r2SCAN+rVV10 predicts that an O vacancy near the interface of SiO2 on both polar faces of 4H-SiC (2.6 Å into the amorphous SiO2 from interface 2, the C face, (000-1), of 4H-SiC against SiO2, total charge 0, reaction: Si-Si + H2O → Si-OH + H-Si) (remark: one path at one site in one model; the top is that of the reactants' approach, before the bond breaks; the reactants have a lower arrangement; the bond breaks after this top; not checked against measurements) has a forward activation energy of 0.86 eV.